Simulation summary

| Crystal | Case | Functional | Remark | Result |
|---|---|---|---|---|
| AsH₃/Si(100)-(2×1)-Cl (one Cl bonded to each dimer atom) | coverage 0.85 × 10¹⁴ cm⁻², molecular state | ωB97M-V//r2SCAN+rVV10 | not checked against measurements | Ead (negative values indicate attraction to the surface) -0.17 eV |
| HNMe2 adsorbed on fluorinated monoclinic HfO2(-111), with 18.3 F per nm² | coverage 0.76 × 10¹⁴ cm⁻², molecular state | RPBE-D3//r2SCAN+rVV10 | not checked against measurements; the surface is metastable, as it has a lower form; a bond of the surface opens | Ead (negative values indicate attraction to the surface) -1.04 eV |
| adsorbed GeH₄ on clean TiN(100) | coverage 0.86 × 10¹⁴ cm⁻², molecular state | vdW-DF2 | the same calculation in r2SCAN+rVV10 missed its lab check; the program warned about an electronic state | Ead (negative values indicate attraction to the surface) -0.30 eV |
| MoOCl3 adsorbed on Mo(110) precovered with 5.3 O per nm² | 1.12 nm² cell | rev-vdW-DF2 | this method missed its lab check on clean surfaces; it may split as it lands | adsorption energy, with more negative values meaning stronger binding -4.33 eV |
| XeF₂ on dehydrated amorphous SiO₂ with strained, exposed Si and 1.4 free OH/nm² | coverage 0.69 × 10¹⁴ cm⁻², molecular state | rev-vdW-DF2//r2SCAN+rVV10 | the same calculation in r2SCAN+rVV10 missed its lab check; one small patch, and a learned potential made the glass; the surface is metastable, as it has a lower form; at best metastable, as a reacted form is lower in r2SCAN+rVV10 | Ead (negative values indicate attraction to the surface) -0.77 eV |
| HBr/Ge(100)-(2×1)-H (one H bonded to each dimer atom) | coverage 0.78 × 10¹⁴ cm⁻², molecular state | rev-vdW-DF2//r2SCAN+rVV10 | not checked against measurements | Ead (negative values indicate attraction to the surface) -0.19 eV |
| Nb(OEt)5 adsorbed on hydroxylated α-Al2O3(0001), with 15.3 bridging OH per nm² | coverage 0.73 × 10¹⁴ cm⁻², molecular state | ωB97M-V//r2SCAN+rVV10 | not checked against measurements; counts from the monomer, though the vapour can be largely dimers | Ead (negative values indicate attraction to the surface) -2.06 eV |
| AlEt3 adsorbed on β-Si3N4(0001) with 6.0 OH and 6.0 NH per nm² | coverage 0.67 × 10¹⁴ cm⁻², molecular state | HSE06-D3//r2SCAN+rVV10 | not checked against measurements; counts from the monomer, though the vapour can be largely dimers; the surface is metastable, as it has a lower form | Ead (negative values indicate attraction to the surface) -1.31 eV |